Calculated properties

Task: estimate the r2SCAN result for a (210) slab of BiIrSe (#198) (outermost layer a half-occupied layer of Ir, subsurface Bi2Se2).
Answer: surface energy 0.98 J/m2

Task: estimate the r2SCAN result for a (111) slab of ScRh3C (#221) (outermost layer a half-occupied layer of C, subsurface ScRh3).
Answer: surface energy 1.99 J/m2

Q: What does r2SCAN give for the (11-21) surface of TaV2B6 (P6/mmm) (ending in 3 B over TaV2)?
A: The surface energy is 1.99 J/m2.

Task: estimate the r2SCAN result for a (100) slab of Pu3Si2 (#14) (outermost layer Si, subsurface Pu).
Answer: surface energy 1.13 J/m2

Task: estimate the r2SCAN result for a (10-10) slab of ZrRuSi (#189) (outermost layer Zr, subsurface Si).
Answer: surface energy 2.64 J/m2

Q: What does r2SCAN give for a (011) slab of CrN (#71) (outermost layer a half-occupied layer of N, subsurface Cr)?
A: The surface energy is 3.48 J/m2.

Task: estimate the r2SCAN result for the (310) surface of Sc6As2S (C2/m) (ending in As over Sc).
Answer: surface energy 1.00 J/m2

Task: estimate the r2SCAN+rVV10 result for a (010) slab of GeNF (#36) (outermost layer F, subsurface Ge).
Answer: surface energy 0.23 J/m2

Task: estimate the r2SCAN+rVV10 result for a (010) slab of SeO2 (#19) (outermost layer Se, subsurface O).
Answer: surface energy 0.32 J/m2

Task: estimate the r2SCAN result for a (110) slab of M-type YTaO4 (outermost layer YO, subsurface O).
Answer: surface energy 1.24 J/m2

Task: estimate the r2SCAN result for the (010) surface of TiNb5C5 (C2/m) (ending in TiNb5C5 over TiNb5C5).
Answer: surface energy 1.80 J/m2

Task: estimate the r2SCAN result for a (100) slab of Ba2Ca2Ni3C5 (#12) (outermost layer Ca, subsurface C).
Answer: surface energy 0.85 J/m2